DFT results

compound  symmetry  method  N(E) within ~0.2 eV of EF [states/eV per atom]  mean Fermi velocity ⟨vF⟩ [10⁵ m/s]
Pd2CuSn  P4/mmm  LDA  0.411  6.666